First-principles data

formula	space group	case	method	remark	result
CdS	I-4m2	neutral Cd vacancy, under +2% of biaxial strain in the (001) plane, 32-atom cell	PBE	doubtful: the moment doesn't fit the electron count, so bands are partly filled on this k-mesh	net spin moment of the cell 0.888 μB; largest spin moment on one atom 0.110 μB
orthorhombic CdAs	Pbca	-	PBEsol	doubtful: the gap is so narrow that the bands may be crossed or inverted	computed band gap 0.07 eV
orthorhombic FeCo2NiB2(110) surface	Fmm2	5.4 Å film	PBEsol	-	density of states within about 0.2 eV of the Fermi level 0.791 states/eV per atom; spin polarisation near the Fermi level -53.05 %; largest spin moment on one atom 2.493 μB
LaCu2	P6/mmm	neutral Cu vacancy, 36-atom cell	PBEsol	-	density of states within about 0.4 eV of the Fermi level 0.663 states/eV per atom